CGeSi2 (P-4m2), -2% uniaxial strain along [100]
functional: GGA-PBE
density of states within about 0.2 eV of the Fermi level: 0.176 states/eV per atom
uniaxial stress, positive in tension: -0.248 GPa

MoW (R-3m), at 6 GPa
functional: GGA-PBEsol
density of states within about 0.2 eV of the Fermi level: 0.751 states/eV per atom
mean Fermi velocity: 6.946 10⁵ m/s

Cu2Li (P6/mmm)
functional: LDA
density of states within about 0.2 eV of the Fermi level: 0.280 states/eV per atom
mean Fermi velocity: 9.836 10⁵ m/s

Mo3SnTe8, two-dimensional structure, +2.4% biaxial strain in its plane
functional: LDA
density of states within about 0.2 eV of the Fermi level: 0.489 states/eV per atom

NbCrC (P3m1)
functional: GGA-PBEsol
density of states within about 0.2 eV of the Fermi level: 0.488 states/eV per atom
mean Fermi velocity: 3.711 10⁵ m/s

VSnSe4 (P-3m1)
functional: r²SCAN+rVV10
density of states within about 0.2 eV of the Fermi level: 0.412 states/eV per atom
spin polarisation near the Fermi level: 73.78 %
largest spin moment on one atom: 1.424 μB

RuCoNiSi6 (P3m1)
functional: LDA
density of states within about 0.2 eV of the Fermi level: 0.387 states/eV per atom

Ti2TaNbN4 (P2/m)
functional: GGA-PBEsol
density of states within about 0.2 eV of the Fermi level: 0.441 states/eV per atom

CHfMoN (P3m1)
functional: LDA
density of states within about 0.2 eV of the Fermi level: 0.352 states/eV per atom
mean Fermi velocity: 3.594 10⁵ m/s

GaIn2PbSr2 (P3m1)
functional: GGA-PBE
density of states within about 0.2 eV of the Fermi level: 0.532 states/eV per atom

AgFe (R-3m), +1.6% biaxial strain in the (10-10) plane, other dimensions held
functional: LDA
density of states within about 0.2 eV of the Fermi level: 1.015 states/eV per atom
mean Fermi velocity: 3.597 10⁵ m/s
spin polarisation near the Fermi level: -69.10 %
largest spin moment on one atom: 2.788 μB

Ti2PtAl5 (P2), on the lattice of Ti2NiAl5
functional: GGA-PBEsol
density of states within about 0.2 eV of the Fermi level: 0.561 states/eV per atom